## MoSSe, sheet, +4.8% biaxial strain in its plane
LDA results
EA: 4.66 eV

## S1 Se3 Zr2, 2D sheet
PBE results
EA: 5.20 eV

## Mo1 S2, 2D sheet, uniaxial ΔL/L<sub>0</sub> = +1.6% along the in-plane direction orthogonal to a shortest lattice vector
LDA results
EA: 4.33 eV

## In2 Se1 Te1, 2D sheet, uniaxial ΔL/L<sub>0</sub> = -2% along the in-plane direction orthogonal to a shortest lattice vector
HSE06 results
remark: doubtful
EA: 3.77 eV

## Mo1 Se2 Te2 W1, 2D sheet
PBE results
EA: 3.66 eV

## Mg1 O1, 2D sheet
PBE results
EA: 1.28 eV

## In1 Sb1 Se1 Te2, 2D sheet, in the BiSbSeTe<sub>2</sub> lattice
HSE06 results
remark: doubtful
EA: 4.23 eV

## Bi1 Nb1 S2 Se2, 2D sheet, biaxially strained in plane by +1.5%
revPBE results
remark: doubtful
EA: 5.04 eV

## Pb2 S1 Se1, 2D sheet
HSEsol results
remark: doubtful
EA: 2.97 eV

## Mo3 S6 Se2 Ti1, 2D sheet, biaxially strained in plane by +1%
PBEsol results
remark: doubtful
EA: 5.84 eV

## Al1 Cu1 Te2, 2D sheet, in-plane uniaxial ε = +6%, ⊥ shortest lattice translation, other dimensions kept constant
HSEsol results
EA: 3.78 eV

## Hf2 S1 Se3, 2D sheet, uniaxial Δa/a<sub>0</sub> = -0.8%, with a the shortest lattice vector
PBE0@PBE results
EA: 4.41 eV